- CaPd2NiGa4 (R-3m), Cu substituting for Pd, 1 in 8: DFT (PBEsol) electronic DOS in a window of about ±0.4 eV centered on the Fermi energy 0.391 states/eV per atom
- Ti2Fe3Pt4 (C2/m), (001) surface, 23.0 Å film: HISS computed band-gap energy 0.0 eV
- Pt3Zn2 (R-3m): SevenNet-l3i5 (machine-learned potential) elastic modulus C44 45.83 GPa, Poisson's ratio (Hill) 0.367, polycrystalline longitudinal sound velocity 3.875 km/s, transverse acoustic velocity v_T in polycrystalline form 1.776 km/s, Debye temperature from elastic wave velocities 241.5 K
- zinc telluride (No. 181), substitutional Au impurity at the Zn site, 1 in 12: DFT (PBEsol) computed maximum bandgap in the neighbourhood of the Fermi energy 0.218 eV, computed energy gap between occupied and unoccupied states 0.000 eV [expt.: undoped ZnTe (cubic, F-43m): band gap 2.28 eV (300 K, direct)]
- Y4AlS3 (No. 65), neutral Al vacancy, 32-atom cell: r2SCAN meta-GGA average nearest-neighbor outward relaxation at the defect site -0.026 Å, maximum change in position of a host atom 0.069 Å
- Hf3Si2 (No. 127), substitutional Cu impurity at the Hf site (6-fold site), 1 in 18: HSE06 hybrid DFT electronic DOS in a window of about ±0.4 eV centered on the Fermi energy 0.433 states/eV per atom
- FeTi2Si2 (No. 127): PBEsol+DMFT largest lasting magnetic moment of any d shell in the paramagnetic regime 1.140 μ_B, largest equal-time local magnetic moment of any d shell 1.979 μ_B, mass enhancement m*/m 2.418
- Ba2CaPbTi4O12 (Fmm2): DFT (PBEsol) heat of formation -3.0 eV/atom
- MnCo2Al (No. 225), substitutional Ni impurity at the Co site, 25% Ni: MGGAC electronic DOS in a window of about ±0.4 eV centered on the Fermi energy 0.465 states/eV per atom, spin polarisation near the Fermi level 29.29 %, total magnetization of the cell 9.092 μ_B, highest spin magnetic moment among all atomic sites 3.242 μ_B
- (001) monoclinic germanium dioxide surface (No. 14), 9.6 Å film: HSE06 hybrid DFT VBM depth below vacuum 8.8 eV
- (001) Ag4Cu surface (No. 129), 19.1 Å film: PET-OMat-S (machine-learned potential) surface energy σ 0.8 J m⁻²
- Au3In4Bi3 (P3m1), Zn substituting for Au (next to 3 Au and 4 In), 1 in 9: HISS electronic DOS in a window of about ±0.4 eV centered on the Fermi energy 0.323 states/eV per atom
- lead iron tantalate (No. 87): HSE06 hybrid DFT (remark: not the ground state) computed band-gap energy 2.6 eV
- (100) LaZnAl surface (No. 12), 7.6 Å film: r2SCAN meta-GGA mean NN distance 2.759 Å, film thickness t from the outermost nuclear positions 6.510 Å, smallest interatomic separation 2.606 Å
- BaHBr2 (No. 6): r2SCAN meta-GGA Debye temperature from elastic wave velocities 143.6 K
- Ti2NbCN2 (I4mm), (100) surface, 9.1 Å film: BLYP WF 2.8 eV